DFT results

- intermetallic Ta₅Ga₃ (I4/mcm): DFT-r2SCAN shear modulus 111 GPa, modulus of elasticity 281 GPa
- Al₂S₃ (aluminum sulfide) (R3̄c): DFT-HSE06 computed band-gap energy 3.40 eV [measured: Al2S3 (α, P61): band gap 4.1 eV (300 K)]